Calculations on Cu₂S₂SiTe [Imm2, orthorhombic] with r2SCAN meta-GGA yield a density of 4.772 g/cm³, a mean NN distance of 2.257 Å and a mean bond length at the Si site for 2-fold coordination of 2.128 Å. Calculations on GaInMn₂ [P4/mmm, tetragonal] with r2SCAN meta-GGA yield a density of 7.458 g/cm³, a mean NN distance of 2.760 Å, a unit-cell parameter a of 2.908 Å, a length of lattice vector c of 7.749 Å and an average Mn-site bond length (12 nearest neighbors) of 2.855 Å. Calculations on COSe [R3m, rhombohedral] with HSE06+D3 yield a density of 2.309 g/cm³, a mean NN distance of 1.340 Å, a unit-cell parameter a of 6.646 Å, a length of lattice vector c of 6.032 Å and an avg. 1NN shell distance (Se site) of 1.702 Å. Calculations on SSeTi [P6₃mc, hexagonal] with r2SCAN+D3(BJ) yield a density of 4.244 g/cm³, a mean NN distance of 2.455 Å, a unit-cell parameter a of 3.464 Å, a length of lattice vector c of 11.96 Å and an average Ti-site bond length (6 nearest neighbors) of 2.481 Å.